Task: estimate the r²SCAN+SOC result for tetragonal Zr4CoP in P4/mcc.
Answer: anisotropy constant K -0.48 MJ/m³ and magnetic anisotropy ΔE -0.33 meV per magnetic atom

Q: What does r²SCAN+SOC give for FePd3Pt4 in C2/m?
A: The anisotropy constant K is 2.47 MJ/m³, the magnetic anisotropy ΔE is 1.8 meV per magnetic atom, the μ₀H_K is 11 T, the magnetic hardness parameter is 3.01 and the theoretical maximum energy product is 68 kJ/m³.

Task: estimate the r²SCAN+SOC result for tetragonal CoNi2InN in P4/mmm.
Answer: anisotropy constant K -0.19 MJ/m³ and magnetic anisotropy ΔE -0.069 meV per magnetic atom

Task: estimate the r²SCAN+SOC result for trigonal V2CSe2 in P-3m1.
Answer: anisotropy constant K 0.048 MJ/m³ and magnetic anisotropy ΔE 0.011 meV per magnetic atom

Q: What does r²SCAN+SOC give for monoclinic Mn2Au3 in C2/m?
A: The anisotropy constant K is 0.11 MJ/m³ and the magnetic anisotropy ΔE is 0.028 meV per magnetic atom.

Q: What does r²SCAN+SOC give for tetragonal MnFe2NiN in P4/mmm?
A: The anisotropy constant K is -0.66 MJ/m³ and the magnetic anisotropy ΔE is -0.058 meV per magnetic atom.

Q: What does r²SCAN+SOC give for tetragonal FeOF in I41/a?
A: The anisotropy constant K is 0.65 MJ/m³ and the magnetic anisotropy ΔE is 0.13 meV per magnetic atom.

Q: What does r²SCAN+SOC give for monoclinic Fe3Co in P21/m?
A: The anisotropy constant K is 0.21 MJ/m³, the magnetic anisotropy ΔE is 0.015 meV per magnetic atom, the μ₀H_K is 0.21 T, the magnetic hardness parameter is 0.20 and the theoretical maximum energy product is 379 kJ/m³.

Task: estimate the r²SCAN+SOC result for orthorhombic Hf2Ti3Bi in Fmmm.
Answer: anisotropy constant K 0.37 MJ/m³ and magnetic anisotropy ΔE 0.093 meV per magnetic atom

Task: estimate the r²SCAN+SOC result for V6CrCo in Cmmm.
Answer: anisotropy constant K 0.0049 MJ/m³ and magnetic anisotropy ΔE 0.0030 meV per magnetic atom

Q: What does r²SCAN+SOC give for tetragonal MnNi12Ge3 in P4/mmm?
A: The anisotropy constant K is 0.066 MJ/m³, the magnetic anisotropy ΔE is 0.012 meV per magnetic atom, the μ₀H_K is 0.34 T, the magnetic hardness parameter is 0.59 and the theoretical maximum energy product is 47 kJ/m³.

Task: estimate the r²SCAN+SOC result for MgCrON in P4/mmm.
Answer: anisotropy constant K 0.11 MJ/m³ and magnetic anisotropy ΔE 0.025 meV per magnetic atom

Task: estimate the r²SCAN+SOC result for trigonal CsCr(SeO4)2 in P-3.
Answer: anisotropy constant K 0.025 MJ/m³

Q: What does r²SCAN+SOC give for cubic K2NaCrH6 in Fm-3m?
A: The anisotropy constant K is -0.012 MJ/m³ and the magnetic anisotropy ΔE is -0.010 meV per magnetic atom.

Task: estimate the r²SCAN+SOC result for trigonal Mn3Se2S4 in P3m1.
Answer: anisotropy constant K -0.073 MJ/m³ and magnetic anisotropy ΔE -0.026 meV per magnetic atom

Task: estimate the r²SCAN+SOC result for orthorhombic MnFe6Co5 in Cmmm.
Answer: anisotropy constant K 0.050 MJ/m³, magnetic anisotropy ΔE 0.0036 meV per magnetic atom, μ₀H_K 0.051 T, magnetic hardness parameter 0.10 and theoretical maximum energy product 98 kJ/m³